Calculated properties

(100)-oriented Ni2Zr2Sc surface (P4/mbm), t_film = 3.6 Å by MS0 -> WF 3.36 eV
Ga5P3As2 (Imm2), (100) surface, 3.9 Å film by LDA+SOC -> CBM depth below vacuum 3.94 eV
(110)-oriented NiRu5Nb4 surface (C2/m), t_film = 8.0 Å by SG4 -> WF 4.05 eV
(10-10)-oriented CaBa5 surface (P-62m), t_film = 19.1 Å by DFT (PBEsol) (remark: doubtful: the cells may differ in a second way, such as a distortion that only some of them made, so their differences needn't come from the stated change) -> WF 2.39 eV
LiNbO3-type ZnTiO3 (R3c), Cd substituting for Ti, 1 in 8 by DFT (PBEsol) -> energy of substitution 9.45 eV
CdZn3S3Se (Pmm2), Te substituting for Se, 1 in 4 by vdW-DF -> calculated widest DOS gap near the Fermi level EF 1.541 eV, calculated occupied-unoccupied gap 1.541 eV
Nb4B2SnGe (P-6m2) by DFT (r2SCAN) -> unit-cell edge length a 3.313 Å, lattice parameter c 13.19 Å, density 7.741 g cm⁻³, ⟨dNN⟩ 2.409 Å, minimum nearest-neighbour distance 2.269 Å
(100)-oriented Cu2SiS3 surface (Imm2), t_film = 10.9 Å by hybrid DFT (HSE06) -> calculated bandgap energy 1.75 eV; vs measured: bulk Cu2SiS3 (phase not stated): band gap 2.56 eV